DFT results

Calculations on an O atom (neighbours Ga at 1.86 Å (which has 4 O), Ga at 1.89 Å (6 O), In at 2.17 Å (6 O)) in In-Ga-O in the amorphous phase (In:Ga at. ratio 2:1) (non-defective cell, melt-quench realization 8, spectrum broadened by 1 eV, photon energies calibrated using the experimental ZnO peak) with LAK with a full core hole on r²SCAN geometries (remark: not checked against measurements; a learned potential made the glass) yield a X-ray absorption cross-section σ at O K-edge peak 1 of 2 of 1.19 Mb and a cross section at the 2nd of 2 maxima in the O K-edge NEXAFS of 0.79 Mb.
With r²SCAN with a full core hole, we obtain for an O atom (neighbours Ga at 1.89 Å (which has 3 O), Ga at 1.89 Å (5 O), Zn at 1.96 Å (4 O); 3.18 Å from the defect) at an O vacancy (charge 0; the missing O was bonded to 2 Ga and 1 Zn; nearest metals Zn at 1.5 Å, Ga at 1.9 Å, Ga at 2.4 Å, Ga at 2.9 Å and Zn at 3.2 Å) in Ga-Zn-O in the amorphous phase (Ga:Zn at. ratio 1:2) (broadening width 1 eV, energies corrected to reproduce the experimental peak in ZnO) (remark: not checked against measurements; a learned potential made the glass; includes a lasting rearrangement of the glass) a X-ray absorption cross-section σ at O K-edge peak 1 of 3 of 0.99 Mb, a cross section at the 2nd of 3 maxima in the O K-edge NEXAFS of 1.00 Mb and an O K-edge XANES peak cross-section (peak 3 of 3) of 0.45 Mb.
Calculations on an O atom (neighbours Ga at 1.82 Å (which has 4 O), Ga at 1.93 Å (5 O), Zn at 2.01 Å (4 O); 1.91 Å from the defect) at an O vacancy (charge +2; the missing O was bonded to 2 Ga and 1 Zn; nearest metals Zn at 2.1 Å, Ga at 2.1 Å, Ga at 2.5 Å, Ga at 3.1 Å and Ga at 3.7 Å) in Ga-Zn-O in the amorphous phase (Ga:Zn at. ratio 1:1) (broadening width 1 eV, energies corrected to reproduce the experimental peak in ZnO) with LAK with a full core hole on r²SCAN geometries (remark: not checked against measurements; a learned potential made the glass; includes a lasting rearrangement of the glass) yield a X-ray absorption cross-section σ at O K-edge peak 1 of 2 of 1.18 Mb and a cross section at the 2nd of 2 maxima in the O K-edge NEXAFS of 0.47 Mb.
Calculations on an O atom (neighbours Zn at 1.93 Å (which has 4 O), Zn at 1.93 Å (4 O), Zn at 1.94 Å (4 O), In at 2.22 Å (6 O)) in In-Zn-O in the amorphous phase (In:Zn at. ratio 1:2) (non-defective cell, melt-quench realization 3, spectrum broadened by 1 eV, photon energies calibrated using the experimental ZnO peak) with r²SCAN with half a core hole (remark: not checked against measurements; a learned potential made the glass) yield a X-ray absorption cross-section σ at O K-edge peak 1 of 3 of 0.90 Mb, a cross section at the 2nd of 3 maxima in the O K-edge NEXAFS of 0.97 Mb and an O K-edge XANES peak cross-section (peak 3 of 3) of 0.57 Mb.
Calculations on an O atom (neighbours In at 2.07 Å (which has 5 O), In at 2.13 Å (6 O), In at 2.15 Å (5 O)) in amorphous InGaZnO4 of low density (5.24 g/cm³) (defect-free, quenched sample 6, 1 eV broadening, energy scale calibrated to ZnO's measured peak) with LAK with a full core hole on r²SCAN geometries (remark: not checked against measurements; a learned potential made the glass) yield a X-ray absorption cross-section σ at O K-edge peak 1 of 4 of 0.95 Mb, a cross section at the 2nd of 4 maxima in the O K-edge NEXAFS of 0.67 Mb, an O K-edge XANES peak cross-section (peak 3 of 4) of 0.59 Mb and an O K-edge absorption cross section at the 4th of 4 peaks of 0.39 Mb.
Calculations on an O atom (neighbours Ga at 1.82 Å (which has 4 O), Ga at 1.89 Å (5 O), Ga at 2.04 Å (5 O)) in In-Ga-O in the amorphous phase (In:Ga at. ratio 1:5) (quenched sample #3, defects: none, rearranged to lower energy, broadening: 1 eV, energy calibration: measured ZnO peak) with r²SCAN with half a core hole (remark: not checked against measurements; a learned potential made the glass) yield a X-ray absorption cross-section σ at O K-edge peak 1 of 3 of 1.23 Mb, a cross section at the 2nd of 3 maxima in the O K-edge NEXAFS of 0.93 Mb and an O K-edge XANES peak cross-section (peak 3 of 3) of 0.83 Mb.
Calculations on an O atom (neighbours In at 2.11 Å (which has 5 O), Ga at 2.14 Å (5 O), In at 2.18 Å (6 O), In at 2.19 Å (5 O)) in In-Ga-O in the amorphous phase (In:Ga at. ratio 1:2) (non-defective cell, melt-quench realization 5, spectrum broadened by 1 eV, photon energies calibrated using the experimental ZnO peak) with r²SCAN with half a core hole (remark: not checked against measurements; a learned potential made the glass) yield a X-ray absorption cross-section σ at O K-edge peak 1 of 4 of 1.24 Mb, a cross section at the 2nd of 4 maxima in the O K-edge NEXAFS of 0.87 Mb, an O K-edge XANES peak cross-section (peak 3 of 4) of 1.14 Mb and an O K-edge absorption cross section at the 4th of 4 peaks of 0.42 Mb.
With r²SCAN with half a core hole, we obtain for an O atom (neighbours Ga at 1.85 Å (which has 4 O), In at 2.08 Å (6 O), In at 2.14 Å (5 O), In at 2.59 Å (5 O)) in amorphous In-Ga-Zn oxide (In:Ga:Zn = 3:1:1) (defect-free, quenched sample 8, 1 eV broadening, energy scale calibrated to ZnO's measured peak) (remark: not checked against measurements; a learned potential made the glass) a X-ray absorption cross-section σ at O K-edge peak 1 of 2 of 1.06 Mb and a cross section at the 2nd of 2 maxima in the O K-edge NEXAFS of 1.08 Mb.
With r²SCAN with half a core hole, we obtain for an O atom (neighbours Zn at 1.96 Å (which has 4 O), Zn at 2.02 Å (4 O), In at 2.24 Å (5 O), In at 2.26 Å (6 O)) in In-Zn-O in the amorphous phase (In:Zn at. ratio 1:1) (non-defective cell, melt-quench realization 6, spectrum broadened by 1 eV, photon energies calibrated using the experimental ZnO peak) (remark: not checked against measurements; a learned potential made the glass) a X-ray absorption cross-section σ at O K-edge peak 1 of 3 of 0.95 Mb, a cross section at the 2nd of 3 maxima in the O K-edge NEXAFS of 1.14 Mb and an O K-edge XANES peak cross-section (peak 3 of 3) of 1.14 Mb.
With LAK with a full core hole on r²SCAN geometries, we obtain for an O atom (neighbours Ga at 1.83 Å (which has 4 O), In at 2.10 Å (5 O), In at 2.19 Å (6 O)) in amorphous oxide with a metal composition of In:Ga:Zn = 10:1:1 (non-defective cell, melt-quench realization 7, spectrum broadened by 1 eV, photon energies calibrated using the experimental ZnO peak) (remark: not checked against measurements; a learned potential made the glass) a X-ray absorption cross-section σ at O K-edge peak 1 of 2 of 1.18 Mb and a cross section at the 2nd of 2 maxima in the O K-edge NEXAFS of 0.76 Mb.
Calculations on an O atom (neighbours Ga at 1.86 Å (which has 5 O), In at 2.09 Å (5 O), In at 2.19 Å (6 O)) in In-Ga-O in the amorphous phase (In:Ga at. ratio 1:1) (non-defective cell, melt-quench realization 5, spectrum broadened by 1 eV, photon energies calibrated using the experimental ZnO peak) with LAK with a full core hole on r²SCAN geometries (remark: not checked against measurements; a learned potential made the glass) yield a X-ray absorption cross-section σ at O K-edge peak 1 of 2 of 0.88 Mb and a cross section at the 2nd of 2 maxima in the O K-edge NEXAFS of 0.73 Mb.
Calculations on the mean spectrum of 8 random O atoms in amorphous oxide with a metal composition of In:Ga:Zn = 2:1:2 (non-defective cell, melt-quench realization 7, spectrum broadened by 1 eV, photon energies calibrated using the experimental ZnO peak) with r²SCAN with a full core hole (remark: not checked against measurements; a learned potential made the glass) yield a X-ray absorption cross-section σ at O K-edge peak 1 of 2 of 0.91 Mb and a cross section at the 2nd of 2 maxima in the O K-edge NEXAFS of 0.83 Mb.
With r²SCAN with a full core hole, we obtain for an O atom (of a hydroxyl; neighbours Ga at 2.03 Å (which has 5 O), In at 2.22 Å (6 O), In at 2.23 Å (5 O); H at 0.963 Å; 0.96 Å from the defect) at interstitial H (charge +1; as a hydroxyl; nearest metals Zn at 2.4 Å, Ga at 2.5 Å, Ga at 2.5 Å, In at 2.7 Å and In at 2.8 Å) in amorphous oxide with a metal composition of In:Ga:Zn = 1:4:1 (broadening width 1 eV, energies corrected to reproduce the experimental peak in ZnO) (remark: not checked against measurements; a learned potential made the glass) a X-ray absorption cross-section σ at O K-edge peak 1 of 2 of 1.58 Mb and a cross section at the 2nd of 2 maxima in the O K-edge NEXAFS of 0.71 Mb.
Calculations on an O atom (neighbours Ga at 1.80 Å (which has 4 O), In at 2.08 Å (5 O), In at 2.11 Å (6 O)) in amorphous oxide with a metal composition of In:Ga:Zn = 4:1:1 (non-defective cell, melt-quench realization 5, spectrum broadened by 1 eV, photon energies calibrated using the experimental ZnO peak) with LAK with a full core hole on r²SCAN geometries (remark: not checked against measurements; a learned potential made the glass) yield a X-ray absorption cross-section σ at O K-edge peak 1 of 3 of 1.11 Mb, a cross section at the 2nd of 3 maxima in the O K-edge NEXAFS of 0.80 Mb and an O K-edge XANES peak cross-section (peak 3 of 3) of 0.50 Mb.
With r²SCAN with a full core hole, we obtain for an O atom (neighbours Zn at 1.96 Å (which has 4 O), Zn at 1.98 Å (4 O), In at 2.08 Å (5 O), In at 2.51 Å (6 O)) in amorphous oxide with a metal composition of In:Ga:Zn = 2:1:3 (non-defective cell, melt-quench realization 2, spectrum broadened by 1 eV, photon energies calibrated using the experimental ZnO peak) (remark: not checked against measurements; a learned potential made the glass) a X-ray absorption cross-section σ at O K-edge peak 1 of 3 of 0.93 Mb, a cross section at the 2nd of 3 maxima in the O K-edge NEXAFS of 0.88 Mb and an O K-edge XANES peak cross-section (peak 3 of 3) of 0.39 Mb.
With r²SCAN with a full core hole, we obtain for an O atom (neighbours Ga at 1.82 Å (which has 4 O), In at 2.04 Å (6 O), In at 2.13 Å (5 O)) in amorphous oxide with a metal composition of In:Ga:Zn = 2:3:1 (non-defective cell, melt-quench realization 4, spectrum broadened by 1 eV, photon energies calibrated using the experimental ZnO peak) (remark: not checked against measurements; a learned potential made the glass) a X-ray absorption cross-section σ at O K-edge peak 1 of 2 of 1.07 Mb and a cross section at the 2nd of 2 maxima in the O K-edge NEXAFS of 0.43 Mb.
Calculations on an O atom (neighbours Ga at 1.91 Å (which has 4 O), Zn at 1.96 Å (4 O), Zn at 2.11 Å (4 O), In at 2.20 Å (5 O); 2.18 Å from the defect) at an O vacancy (charge +2; the missing O was bonded to 3 Ga and 1 Zn; nearest metals Ga at 2.1 Å, Ga at 2.3 Å, Ga at 2.3 Å, Zn at 2.4 Å and Ga at 3.0 Å) in amorphous oxide with a metal composition of In:Ga:Zn = 1:3:2 (broadening width 1 eV, energies corrected to reproduce the experimental peak in ZnO) with r²SCAN with half a core hole (remark: not checked against measurements; a learned potential made the glass) yield a X-ray absorption cross-section σ at O K-edge peak 1 of 2 of 1.17 Mb and a cross section at the 2nd of 2 maxima in the O K-edge NEXAFS of 0.71 Mb.
Calculations on an O atom (neighbours Ga at 1.90 Å (which has 5 O), In at 2.05 Å (6 O), In at 2.07 Å (6 O)) in amorphous oxide with a metal composition of In:Ga:Zn = 2:1:1 (non-defective cell, melt-quench realization 8, spectrum broadened by 1 eV, photon energies calibrated using the experimental ZnO peak) with LAK with a full core hole on r²SCAN geometries (remark: not checked against measurements; a learned potential made the glass) yield a X-ray absorption cross-section σ at O K-edge peak 1 of 2 of 0.77 Mb and a cross section at the 2nd of 2 maxima in the O K-edge NEXAFS of 0.98 Mb.
With r²SCAN with a full core hole, we obtain for an O atom (neighbours Ga at 1.81 Å (which has 4 O), Ga at 1.91 Å (5 O), Zn at 1.99 Å (4 O)) in amorphous Ga-Zn oxide (Ga:Zn = 2:1) (defect-free, quenched sample 4, 1 eV broadening, energy scale calibrated to ZnO's measured peak) (remark: not checked against measurements; a learned potential made the glass) a X-ray absorption cross-section σ at O K-edge peak 1 of 4 of 1.06 Mb, a cross section at the 2nd of 4 maxima in the O K-edge NEXAFS of 1.02 Mb, an O K-edge XANES peak cross-section (peak 3 of 4) of 0.77 Mb and an O K-edge absorption cross section at the 4th of 4 peaks of 0.59 Mb.
Calculations on an O atom (neighbours In at 2.10 Å (which has 5 O), In at 2.16 Å (6 O), In at 2.19 Å (6 O)) in amorphous In2O3 (defect-free, quenched sample 2, rearranged to a lower form, 1 eV broadening, energy scale calibrated to ZnO's measured peak) with r²SCAN with a full core hole (remark: not checked against measurements; a learned potential made the glass) yield a X-ray absorption cross-section σ at O K-edge peak 1 of 2 of 0.73 Mb and a cross section at the 2nd of 2 maxima in the O K-edge NEXAFS of 0.90 Mb.
Calculations on an O atom (neighbours Ga at 1.81 Å (which has 4 O), Zn at 1.90 Å (4 O), Zn at 1.97 Å (4 O); 2.46 Å from the defect) at an O vacancy (charge 0; the missing O was bonded to 2 Ga and 2 Zn; nearest metals Ga at 1.5 Å, Zn at 1.6 Å, Zn at 2.3 Å, Ga at 2.7 Å and Ga at 3.5 Å) in amorphous In-Ga-Zn oxide (In:Ga:Zn = 1:3:6) (1 eV broadening, energy scale calibrated to ZnO's measured peak) with r²SCAN with half a core hole (remark: not checked against measurements; a learned potential made the glass) yield a X-ray absorption cross-section σ at O K-edge peak 1 of 3 of 0.50 Mb, a cross section at the 2nd of 3 maxima in the O K-edge NEXAFS of 1.35 Mb and an O K-edge XANES peak cross-section (peak 3 of 3) of 0.62 Mb.
With LAK with a full core hole on r²SCAN geometries, we obtain for an O atom (neighbours Zn at 1.93 Å (which has 4 O), Zn at 1.94 Å (4 O), Zn at 1.95 Å (4 O), Zn at 1.97 Å (4 O)) in amorphous Ga-Zn oxide (Ga:Zn = 1:5) (defect-free, quenched sample 7, 1 eV broadening, energy scale calibrated to ZnO's measured peak) (remark: not checked against measurements; a learned potential made the glass) a X-ray absorption cross section at the single peak of the oxygen K edge of 1.29 Mb.
Calculations on an O atom (neighbours Zn at 1.86 Å (which has 3 O), Zn at 1.95 Å (4 O), Zn at 2.02 Å (4 O), Zn at 2.12 Å (5 O); 2.69 Å from the defect) at an O vacancy (charge +2; the missing O was bonded to 1 In and 3 Zn; nearest metals Zn at 2.2 Å, Zn at 2.4 Å, Zn at 2.4 Å, In at 2.6 Å and Zn at 3.1 Å) in In-Zn-O in the amorphous phase (In:Zn at. ratio 1:3) (broadening width 1 eV, energies corrected to reproduce the experimental peak in ZnO) with r²SCAN with half a core hole (remark: not checked against measurements; a learned potential made the glass) yield a X-ray absorption cross-section σ at O K-edge peak 1 of 5 of 1.01 Mb, a cross section at the 2nd of 5 maxima in the O K-edge NEXAFS of 0.78 Mb, an O K-edge XANES peak cross-section (peak 3 of 5) of 0.57 Mb, an O K-edge absorption cross section at the 4th of 5 peaks of 0.74 Mb and an O K-edge absorption cross section at the 5th of 5 peaks of 0.69 Mb.
With LAK with a full core hole on r²SCAN geometries, we obtain for an O atom (neighbours Ga at 1.77 Å (which has 3 O), Zn at 1.98 Å (4 O), In at 2.10 Å (5 O); 3.03 Å from the defect) at an O vacancy (charge 0; the missing O was bonded to 1 In and 2 Ga; nearest metals Ga at 1.6 Å, In at 1.9 Å, Ga at 2.4 Å, Zn at 2.8 Å and In at 3.6 Å) in amorphous oxide with a metal composition of In:Ga:Zn = 1:2:1 (broadening width 1 eV, energies corrected to reproduce the experimental peak in ZnO) (remark: not checked against measurements; a learned potential made the glass) a X-ray absorption cross-section σ at O K-edge peak 1 of 3 of 0.86 Mb, a cross section at the 2nd of 3 maxima in the O K-edge NEXAFS of 1.01 Mb and an O K-edge XANES peak cross-section (peak 3 of 3) of 0.61 Mb.